Q: What does r²SCAN+rVV10//rev-vdW-DF2 give for Mo(CH2CHCH2)Cp(CO)2 adsorbed on Mo(321) precovered with 10.8 NH per nm² (1.67 nm² cell) (remark: the same calculation in rev-vdW-DF2 missed its lab check on clean surfaces; an adsorbed state may be short-lived; it may split as it lands)?
A: The E_ads (negative if bound) is -0.82 eV.

Task: estimate the r²SCAN+rVV10//rev-vdW-DF2 result for H2O2 adsorbed on the (111) face of iridium already covered with 1.9 cyclopentadienyl ligands per square nanometer (1.61 nm² cell) (remark: the same calculation in rev-vdW-DF2 missed its lab check on clean surfaces; the layer has a lower arrangement that the search missed).
Answer: E_ads (negative if bound) -0.86 eV

Q: What does vdW-DF2 give for CH4 adsorbed on bare ZrN(100) (coverage 0.73 per nm², intact) (remark: the same calculation in r2SCAN+rVV10 missed its lab check; the program warned about an electronic state)?
A: The adsorption energy E_ads (negative = exothermic) is -0.18 eV.

Q: What does rev-vdW-DF2 give for (CH3)2NNH2 on Rh(111) with 1.9 preadsorbed MeCp ligands per nm² (1.57 nm² cell) (remark: this method missed its lab check on clean surfaces)?
A: The E_ads (negative if bound) is -1.24 eV.

Q: What does RPBE-D3//r²SCAN+rVV10 give for adsorption system of MoF6 on hydroxylated In2O3(111) (bixbyite), 3.4 bridging OH nm^-2 (coverage 0.56 per nm², intact) (remark: not checked against measurements; at best metastable, as a reacted form is lower in r2SCAN+rVV10; a bond of the surface opens)?
A: The adsorption energy E_ads (negative = exothermic) is -1.21 eV.

Task: estimate the ωB97M-V//r²SCAN+rVV10 result for WF6 adsorbed on AlN(10-10) with one OH on each top Al and one H on each top N (coverage 1.08 per nm², intact) (remark: not checked against measurements; partly dissociated, with a bond stretched by over 18%; the surface is metastable, as it has a lower form; at best metastable, as a reacted form is lower in r2SCAN+rVV10; a bond of the surface opens).
Answer: adsorption energy E_ads (negative = exothermic) -1.30 eV

Task: estimate the rev-vdW-DF2 result for Ni(CO)4 adsorbed on the I-precovered (4.3 nm⁻²), Ni/Si-terminated NiSi(111) surface (1.16 nm² cell) (remark: this method missed its lab check on clean surfaces).
Answer: E_ads (negative if bound) -0.36 eV

Q: What does r²SCAN+rVV10//rev-vdW-DF2 give for Mo(PF3)6 adsorbed on tetragonal MoSi2(110) with mixed Mo/Si termination (remark: the same calculation in rev-vdW-DF2 missed its lab check)?
A: The E_ads (negative if bound) is -0.77 eV and the formation energy w.r.t. Mo(s) + HF(g) + PH3(g) + H2(g) is -13.52 eV.

Task: estimate the ωB97M-V//r²SCAN+rVV10 result for HNMe2 adsorbed on α-cristobalite SiO2(101) with 4.9 Cl per nm² (coverage 0.61 per nm², intact) (remark: not checked against measurements).
Answer: adsorption energy E_ads (negative = exothermic) -0.38 eV

Q: What does rev-vdW-DF2 give for Ni(CO)4 adsorbed on Al/Ni-terminated NiAl(110) precovered with 10.7 H per nm² (0.94 nm² cell) (remark: this method missed its lab check on clean surfaces; the layer rearranges into a higher form than its reference, and a lower one may exist)?
A: The E_ads (negative if bound) is -0.92 eV and the E_ads − E_ads(clean surface), positive if weaker is 0.81 eV.

Task: estimate the ωB97M-V//r²SCAN+rVV10 result for pyridine adsorbed on GaAs(100)-(2×2), ending in As dimers with one H each (coverage 0.78 per nm², intact) (remark: not checked against measurements).
Answer: adsorption energy E_ads (negative = exothermic) -0.57 eV

Task: estimate the r²SCAN+rVV10 in VASP result for N2H4 bound to hydroxylated monoclinic HfO2(001), areal density of bridging OH 7.6/nm² (coverage 0.95 per nm², intact) (remark: not checked against measurements).
Answer: adsorption energy E_ads (negative = exothermic) -1.51 eV

Task: estimate the rev-vdW-DF2 result for adsorbed SiH2I2 on the Si-terminated (111) surface of C54-phase TiSi2 at a preadsorbed Si coverage of 8.8 atoms nm⁻² (1.36 nm² cell) (remark: this method missed its lab check on clean surfaces).
Answer: E_ads (negative if bound) -0.55 eV

Q: What does optB88-vdW//rev-vdW-DF2 give for AlI3 adsorbed on Ti-precovered (17.9 nm⁻²) Al-terminated Al3Ti(110) (1.4 nm² cell) (remark: the same calculation in rev-vdW-DF2 missed its lab check on clean surfaces; the surface itself rearranges; the program warned about an electronic state; an adsorbate has partly split; it may split as it lands)?
A: The E_ads (negative if bound) is -4.41 eV.

Task: estimate the rev-vdW-DF2//r²SCAN+rVV10 result for thiophene adsorbed on Si(111), with one H on each top Si atom (coverage 0.87 per nm², intact) (remark: not checked against measurements).
Answer: adsorption energy E_ads (negative = exothermic) -0.31 eV

Q: What does RPBE//rev-vdW-DF2 give for RhCl(CO)2/RhSi(011) (MnP-type, b < a < c setting, Si-terminated) with 7.6 Cl/nm² preadsorbed (1.58 nm² cell) (remark: the same calculation in rev-vdW-DF2 missed its lab check on clean surfaces; the layer rearranges into a higher form than its reference, and a lower one may exist; an adsorbed state may be short-lived)?
A: The E_ads (negative if bound) is 0.66 eV.

Q: What does optB88-vdW//rev-vdW-DF2 give for RuCl4 adsorbed on the CH3CH(CH2)CH3-precovered Al-terminated RuAl(100) surface (2.8 CH3CH(CH2)CH3/nm²) (1.07 nm² cell) (remark: the same calculation in rev-vdW-DF2 missed its lab check on clean surfaces; the layer rearranges into a higher form than its reference, and a lower one may exist)?
A: The E_ads (negative if bound) is -5.92 eV and the E_ads − E_ads(clean surface), positive if weaker is 1.02 eV.

Q: What does optB88-vdW//rev-vdW-DF2 give for (CH3)3CNH2 adsorbed on Ru(0001) precovered with hexafluoroacetylacetonate at 1.3 per nm² (1.59 nm² cell, hfac: hexafluoroacetylacetonate) (remark: the same calculation in rev-vdW-DF2 missed its lab check on clean surfaces)?
A: The E_ads (negative if bound) is -2.16 eV.

Q: What does optB88-vdW//rev-vdW-DF2 give for Ru(CO)4 adsorbed on Ru/Si-terminated CsCl-type RuSi(110) precovered with 14.4 Si per nm² (0.97 nm² cell) (remark: the same calculation in rev-vdW-DF2 missed its lab check on clean surfaces; an adsorbed state may be short-lived)?
A: The E_ads (negative if bound) is -2.18 eV.

Task: estimate the optB88-vdW//rev-vdW-DF2 result for Sc(Me-amd)3 adsorbed on Al/Sc-terminated Al3Sc(111) precovered with 6.9 CH3 per nm² (2.03 nm² cell, Me-amd: N,N'-dimethylacetamidinate) (remark: the same calculation in rev-vdW-DF2 missed its lab check on clean surfaces).
Answer: E_ads (negative if bound) -1.23 eV

Task: estimate the r²SCAN+rVV10//rev-vdW-DF2 result for CH3CHCHC(CH3)O adsorbed on Al-terminated Ni2Al3(10-11) (remark: the same calculation in rev-vdW-DF2 missed its lab check).
Answer: E_ads (negative if bound) -3.41 eV and formation energy w.r.t. CH4(g) + H2O(g) + H2(g) 2.67 eV

Q: What does rev-vdW-DF2 give for HI* on Al/Cu-terminated θ-CuAl2(101) (remark: this method missed its lab check; some starts fell apart, so it may be short-lived)?
A: The E_ads (negative if bound) is -0.30 eV.

Q: What does rev-vdW-DF2//r²SCAN+rVV10 give for ZrCp(NMe2)3 adsorbed on bare β-Si3N4(0001) (coverage 0.67 per nm², intact) (remark: not checked against measurements; partly dissociated, with a bond stretched by over 18%; the surface is metastable, as it has a lower form)?
A: The adsorption energy E_ads (negative = exothermic) is -6.99 eV.

Q: What does HSE06-D3//r²SCAN+rVV10 give for H2 adsorbed on monolayer WS2 (freestanding) (coverage 0.72 per nm², intact) (remark: not checked against measurements)?
A: The adsorption energy E_ads (negative = exothermic) is -0.07 eV.

Task: estimate the RPBE//rev-vdW-DF2 result for NbBr5 adsorbed on I-precovered (5.2 nm⁻²) Si-terminated NbSi2(10-12) (1.53 nm² cell) (remark: the same calculation in rev-vdW-DF2 missed its lab check on clean surfaces; an adsorbed state may be short-lived).
Answer: E_ads (negative if bound) 0.24 eV

Q: What does rev-vdW-DF2//r²SCAN+rVV10 give for SiF2 adsorbed on bare monoclinic ZrO2(-111) (coverage 0.75 per nm², intact) (remark: not checked against measurements; electrons probably enter the slab's conduction band, so it's sensitive to the cell and method; a bond of the surface opens)?
A: The adsorption energy E_ads (negative = exothermic) is -1.03 eV.

Q: What does vdW-DF2 give for SiMe3(NMe2) adsorbed on TiN(111), with a full layer of F in the places of the next N (coverage 1.08 per nm², intact) (remark: not checked against measurements; an idealized termination)?
A: The adsorption energy E_ads (negative = exothermic) is -0.50 eV.

Task: estimate the r²SCAN+rVV10//rev-vdW-DF2 result for Co(acac)3 adsorbed on Co/Si-terminated CoSi(100) precovered with 20.5 Co per nm² (1.56 nm² cell, acac: acetylacetonate) (remark: the same calculation in rev-vdW-DF2 missed its lab check on clean surfaces; the energy of spin polarization is rev-vdW-DF2's; the slab's lower magnetic state isn't used).
Answer: E_ads (negative if bound) -4.03 eV

Q: What does RPBE-D3//r²SCAN+rVV10 give for acetylacetone (enol) adsorbed on bare anatase TiO2(001) (coverage 0.78 per nm², intact) (remark: the real surface's reconstruction is left out; the surface is metastable, as it has a lower form; at best metastable, as a reacted form is lower in r2SCAN+rVV10; a bond of the surface opens)?
A: The adsorption energy E_ads (negative = exothermic) is -1.63 eV.

Q: What does RPBE-D3//r²SCAN+rVV10 give for ZrCl4 on the SrO-terminated, hydroxylated tetragonal SrTiO3(001) surface (3.3 nm⁻² OH bridging two Sr atoms, 3.3 nm⁻² lattice OH) (coverage 0.83 per nm², intact) (remark: not checked against measurements; the real surface's reconstruction is left out; the surface is metastable, as it has a lower form; a bond of the surface opens)?
A: The adsorption energy E_ads (negative = exothermic) is -3.31 eV.

Task: estimate the rev-vdW-DF2 result for atomic F adsorbed on Al-terminated γ-TiAl(110) precovered with 17.5 Al per nm² (1.37 nm² cell) (remark: this method missed its lab check on clean surfaces).
Answer: E_ads (negative if bound) -5.64 eV and E_ads − E_ads(clean surface), positive if weaker -0.28 eV

Q: What does vdW-DF2 give for CO2 on clean Cu(100) (coverage 0.99 per nm², intact) (remark: the same calculation in r2SCAN+rVV10 missed its lab check)?
A: The adsorption energy E_ads (negative = exothermic) is -0.15 eV.